Simulation summary

1. Sc5Rh4Si10(110) (P4/mbm, No. 127): RPBE (remark: on (110), with the saddle 0.01 eV below the gas) activation barrier E_a for dissociating gaseous H2 on the surface, calculated with the RPBE functional 0.00 eV
2. Zn(BF4)F (C2/c): r2SCAN modulus of elasticity in shear 19 GPa, modulus of elasticity 49 GPa
3. Ti4C3N (R-3m, No. 166): r2SCAN+rVV10 mass density 5.05 g cm⁻³, formation energy with respect to competing phases 6 meV/atom, atomization energy per atom 7.24 eV/atom, Fermi-level density of states 0.18 per eV per atom
4. Hg16Cd15PtO16Se16 (P1, No. 1): r2SCAN mass density 8.08 g cm⁻³, formation energy with respect to competing phases 162 meV/atom, atomization energy per atom 2.38 eV/atom, Fermi-level density of states 0.03 per eV per atom